Simulation summary

Q: What does ωB97M-V/SMD//B3LYP-D4 with no outer waters give for aqueous-phase [Ta(C3H2O4)(C3H3O4)(OH)3]− (distorted octahedral, singlet, ligand bound by 3 carboxyl O, protonated at carboxyl O; ligand, in any protonation state: malonate)?
A: The intrinsic atomic orbital charge on Ta is 2.00 e, the intrinsic atomic orbital charge on the C3H2O4 ligand is -1.23 e, the intrinsic atomic orbital charge on the C3H3O4 ligand is -0.66 e, the mean intrinsic atomic orbital charge per hydroxide ligand is -0.37 e and the intrinsic atomic orbital charge on the most positive H is 0.426 e.

Q: What does r2SCAN+rVV10 on rev-vdW-DF2 geometries give for an ordered monolayer of the thiol C12H10S (R-SH → RS* + H*, R = biphenyl-4-yl, H* on a surface anion) on bare rutile SnO2(110) (remark: not checked against measurements; sensitive to the slab's thickness; a small difference, which magnifies errors)?
A: The reaction energy per added molecule (on going from 2.33 to 3.11 per nm², negative if favourable) is -1.8 eV and the reaction energy per added molecule (on going from 3.11 to 4.66 per nm², negative if favourable) is -1.1 eV.

Q: What does PBEsol on rescaled r2SCAN geometries give for an added hydrogen atom in amorphous Ti47N33O20 (average over simulation cells, zero-point energy not included) (remark: not checked against measurements; for H in metallic glasses such barriers are mostly above the measured ones; a learned potential made the glass)?
A: The activation energy of permeation (per atom, from H2 gas) is 1.01 eV and the activation energy of diffusion is 1.63 eV.

Q: What does HSE06//r2SCAN+rVV10 give for the reaction H(surface) + 1/2 Cl2(g) → Cl(surface) + 1/2 H2(g) on diamond(100)-(2×1), with one H on each dimer atom, after replacing 11.9 H per nm² by Cl (in-plane supercell area: 1.01 nm2) (remark: r2SCAN+rVV10 missed its lab check on metals)?
A: The mean reaction energy (from zero up to this coverage) is 0.83 eV.

Task: estimate the ωB97X-D3(BJ) result for an intermediate in the gas-phase formation of RhF(CO)2 and SiClF3 from RhCl(CO)2 and SiF4 via ligand exchange (on the singlet surface, new bonds made with the old ones still present).
Answer: entropy at 298 K and 1 bar relative to the separated reactants -168.6 J/(mol K) and total Hirshfeld charge on the first reactant's atoms 0.28 e

Task: estimate the hybrid DFT (HSE06) result for the vacancy-Sc pair (Va_{N}–Sc_{Al}) in 2H-aluminum nitride (charge 0, spin 1/2, about Cs symmetry, nucleus: Al with 3 N at 1.89 to 1.92 Å, 2.99 Å from the atom with the most spin, mean of 2 alike) (remark: the isotropic part lacks core polarization).
Answer: principal ²⁷Al hyperfine value (smallest in size) 179 MHz, principal ²⁷Al hyperfine value (middle in size) 181 MHz and principal ²⁷Al hyperfine value (largest in size) 225 MHz

Task: estimate the r2SCAN+rVV10 result for tetragonal (P42/nmc) ZrO2 co-doped with 9.38 at.% La and 9.38 at.% V (cation basis) (fully relaxed, single Zr26La3V3O64 SQS) (remark: not checked against measurements; the tetragonal cell is distorted, and is tetragonal only on average).
Answer: Hill bulk modulus 175 GPa and Hill shear modulus 52 GPa

Q: What does B3LYP-D4/C-PCM give for the third transition state in the aqueous cleavage of the Sn-O bond of Sn(CH3)(OH)2-OSn(OH)2CH3 (a cluster model of a tin-oxo resist) by oxalic acid (3 further explicit waters, etchant at 1 mol/L, a path on which the metal first binds the new group; at this point: Sn-O breaks)?
A: The Sn-O distance (bond to the leaving group) is 2.878 Å and the magnitude of the imaginary frequency is 67 cm-1.

Q: What does DD-PBE0 on r2SCAN geometries give for interstitial Y in a-SiCN:H with 21 at.% H (charge state q = 0, lowest-energy site per supercell, averaged over supercells) (remark: not checked against measurements; the glass is a bond-switching model; the guest binds to a flaw of the glass in some cells; the glass settled further in some cells)?
A: The solution energy (against a free Y atom) is -5.23 eV.

Q: What does r2SCAN on HSE06 geometries give for the vacancy-Mn pair (Va_{Ga}–Mn_{Ga}) in wurtzite gallium(III) nitride (P63mc) (charge -3, spin 2, about Cs symmetry, nucleus: Ga with 4 N at 1.92 to 1.96 Å, 3.19 Å from the atom with the most spin, mean of 2 alike) (remark: may be spin-contaminated)?
A: The quadrupole coupling eQVzz/h of ⁶⁹Ga is -7.29 MHz and the net spin on the atom (in its Voronoi cell) is 0.011 electrons.

Q: What does RPBE on r2SCAN geometries give for vacancy-assisted Zr migration in Pd2Si (palladium silicide) (P-62m) (substituting for Pd, as a complex with a vacant Pd site) (remark: the same calculation in r2SCAN missed its lab check; the whole cell distorts, so it may depend on the cell's size)?
A: The activation energy of diffusion at a fixed vacancy concentration is 1.19 eV.

Q: What does LAK on r2SCAN geometries give for a Ga atom (bonded to 5 O; 3.13 Å from the defect) at an O vacancy holding two H (charge +2; as one H on metal and a hydroxyl; the missing O was bonded to 1 In and 2 Ga; nearest metals Ga at 1.8 Å, Ga at 1.9 Å, In at 2.3 Å, Ga at 3.1 Å and Ga at 3.3 Å) in In-Ga-O in the amorphous phase (In:Ga at. ratio 1:5) (remark: such values missed their lab check; a learned potential made the glass; the sign means little, as η is near 1)?
A: The quadrupole coupling C_Q of ⁷¹Ga is 10.1 MHz.